Calculated properties

When cubic HfS in F-43m is calculated with r²SCAN+rVV10, the formation energy is -0.96 eV per atom.
When beta-Bi₂Ti₄O₁₁ is calculated with DFT (r2SCAN), the formation energy is -2.75 eV per atom.